Computed values

MgSiNSb [P3m1], -1% [0001] uniaxial strain; DFT-PBEsol (remark: without LO-TO splitting); highest optical phonon frequency at Γ 868 cm-1
ordered BeSe0.25Te0.75 [P-4m2]; rVV10; me* 0.35 m0
Au2Sn5 [I4/mmm], at 8 GPa; TPSS; mean density of states in a window of roughly ±0.2 eV centred on EF 0.471 states/eV per atom
VPtTe4 [P2/m]; DFT (r2SCAN); mean density of states in a window of roughly ±0.2 eV centred on EF 0.433 states/eV per atom; spin polarization near EF 24.23 %; maximum local spin moment 1.866 Bohr magnetons
fcc Ti; LDA (VWN); mean density of states in a window of roughly ±0.2 eV centred on EF 1.759 states/eV per atom; mean Fermi velocity ⟨vF⟩ 3.393 10⁵ m/s
ZnHgSSe [Pmm2], -3% biaxial strain parallel to (001); MACE-MPA-0 (machine-learned potential); strain energy 7.826 meV per atom; mean in-plane stress σ∥ (positive = tensile) -1.714 GPa
ordered ZrSe0.5Te1.5 [P3m1]; DFT (r2SCAN) (remark: doubtful: it includes the strain energy of another functional's geometry); formation energy from the elements -1.06 eV per atom
MgSnN2 [R3m]; DFT-PBEsol; bulk modulus 122 GPa